crystal & system & theory & remark & defect-induced change in the 3d binding energy of one tin atom 4.7 Å from the center of the defect (initial-state model, relative to the perfect crystal) [eV] & defect-induced change in the 3d binding energy of one tin atom 4.8 Å from the center of the defect (initial-state model, relative to the perfect crystal) [eV] \\
\hline
rutile SnO$_{2}$ & Sb-Ga pair (Sb$_{\mathrm{Sn}}$–Ga$_{\mathrm{Sn}}$), in the q = 0 charge state & DFT-r2SCAN & such values missed their lab check, which had only other elements & -0.15 & 0.24 \\